DFT results

ordered AlSb0.75As0.25 in #166, external pressure of 4.5 GPa by r2SCAN → change in volume -5.483 %
Zr3Ti3Mn2CoPd3 in Cmm2 by r2SCAN → density 8.013 g/cm³, mean distance to the nearest neighbour 2.611 Å, lattice constant a 4.250 Å, lattice constant b 12.73 Å, lattice constant c 6.932 Å, mean distance from Co to its 4 nearest neighbours 2.502 Å
GaAlAsN in #156 by PBEsol → density of states within about 0.2 eV of the Fermi level 0.089 states/eV per atom
ordered Ba0.5Sr0.5O2 in #47, m/n superlattice, m = 1, n = 1 by PBEsol (remark: doubtful) → hole mass (harmonic mean over directions) 0.942 m_e